DFT results

Q: What does optB88-vdW//r²SCAN+rVV10 give for the reaction [C5H7O2]* + Ru(chd)(CO)3 → [C5H7O2]Ru(chd)(CO)2* + CO (Ru(chd)(CO)3 = tricarbonyl(1,3-cyclohexadiene)ruthenium) at a full inhibitor layer of acetylacetone (enol) (bound by Hacac → C5H7O2* + ½ H2; 3.4 per nm²), less one molecule per cell, on bare TiN(100) surface (1.78 nm² cell) (remark: not checked against measurements; from a constrained structure, not a true saddle)?
A: The apparent barrier (transition state vs. separated reactants) is 1.85 eV.

Task: estimate the PBEsol ΔSCF on r²SCAN+rVV10 geometries result for an O atom (bonded to H and C; donating an H bond to O) of intact adsorbed EtCOOH on Mo(110)-(2×1)-O (θ = 1/2, 3-fold hollow sites) (coverage 0.89 per nm²) (remark: not checked against measurements).
Answer: core-level O 1s binding-energy shift (relative to O bonded to H and C in gaseous EtCOOH, after adding the adsorbate-free surface's work function) -1.51 eV

Task: estimate the r²SCAN on HSE06 geometries result for a substitutional Co impurity at the Hf site in monoclinic hafnium oxide (P2₁/c) (charge +1, spin 1, about C1 symmetry, nucleus: O with 1 Co at 1.83 Å and 2 Hf at 2.11 to 2.16 Å, 1.83 Å from the atom with the most spin) (remark: a lower, rearranged state exists; the ground state is unsure).
Answer: ¹⁷O quadrupolar coupling constant CQ -5.89 MHz and Voronoi spin population of the atom 0.099 electrons

Q: What does B2GP-PLYP-D3(BJ)//ωB97X-D3(BJ) give for the gas-phase dissociative electron attachment e⁻ + ZnEt(tBu) → ZnEt⁻ + tBu (remark: not checked against measurements)?
A: The thermochemical onset at 0 K is 1.74 eV.